First-principles data

Formula  Space group  Case  Theory  Result
Ir₉PdW₂  P4/mmm  -  HLE17  DOS within ~0.4 eV of EF 0.756 states/eV per atom
Cl₆Rb₃Ti  R-3  -  PET-OMat-S (machine-learned potential)  C44 4.25 GPa; maximum phonon frequency at Γ (simulation cell) 271.8 1/cm; νH 0.360; vL (polycrystal) 2.794 km s⁻¹; S-wave velocity of the polycrystalline material 1.305 km s⁻¹; Debye temperature ΘD from the average sound velocity 135.8 K
HfO₃Sr  Cmcm  Na_Sr center (4-fold site), doped with 12.5% sodium  r²SCAN  lattice constant a 8.125 Å; unit-cell parameter b 8.197 Å; length of lattice vector c 8.186 Å; avg. dopant–NN distance (4 neighbors) 2.543 Å; per-atom volume change ΔV/V0 -0.366 %
C₃NbTaW₂  R3m  B_C center (site 3 of 3), substituted fraction x = 1/12  PET-OMAD-S (machine-learned potential)  substitution energy E_sub -0.2 eV
B₂Ta  P-3m1  Ni_Ta center, substituted fraction x = 1/18  MACE-MPA-0 (machine-learned potential)  substitution energy E_sub 2.0 eV
Al₃Ca₃PtSn₂  P-62m  (10-10)-oriented surface, 12.5 Å slab  DFT-LDA  calculated Eg 0.0 eV
BeZnS2  -  (11-20) film, about 7 Å thick ({110} on the underlying cubic axes)  TASK  calculated minimum vertical band gap 4.785 eV
MgPt₂Ti₂  P4/mbm  (100)-oriented surface, 3.8 Å slab  PBEsol+DMFT  maximum dynamically screened moment of a d shell in the paramagnetic state 0.450 μ_B; largest instantaneous d-shell moment m_inst 1.639 μ_B; quasiparticle mass enhancement 1.298